First-principles data

[r²SCAN] trigonal LaPtSbO₆ (space group P312, trigonal), under biaxial strain of +1.6% in the (0001) plane, other dimensions fixed: calculated bandgap = 2.7 eV
[PBEsol] tetragonal Al₄NAs₂Sb (space group I4̄, tetragonal): ΔHf = -0.4 eV per atom
[vdW-DF3-opt1] cubic NbRu₂Al (space group Fm3̄m, cubic): calculated bandgap = 0.0 eV
[r2SCAN+rVV10] monoclinic W₂Re₂TeSSe₆ (space group Pm, monoclinic) (remark: doubtful: the cell and its end members may not have kept one structure): ΔH_mix relative to WReSSe₃ (Pmn21) and WReTeSe₃ (Pmn21) = 3.091 meV per atom
[OFR2] orthorhombic La₂RhGa (space group Amm2, orthorhombic): electronic density of states near the Fermi level (within about 0.2 eV) = 0.879 states/eV per atom, Fermi-surface average of vF = 2.911 10⁵ m/s
[PET-OMat-S (machine-learned potential)] trigonal B₃P₂Sb (space group P3m1, trigonal), +1.5% biaxial strain parallel to (0001): strain energy per atom = 6.081 meV per atom, average in-plane stress (tensile positive) = 4.566 GPa
[rev-vdW-DF2] tetragonal Sc₂TaNbGe₂ (space group P4̄m2, tetragonal): electronic density of states near the Fermi level (within about 0.2 eV) = 0.962 states/eV per atom
[r²SCAN] CaY3Pt4Cd2 (space group C2): lattice parameter along the a axis = 7.417 angstrom, cell length b = 8.227 angstrom, c-axis length = 7.414 angstrom, crystallographic density Dx = 9.976 g cm⁻³, average nearest-neighbour interatomic distance = 2.792 angstrom, conventional unit-cell parameter β = 105.1 degrees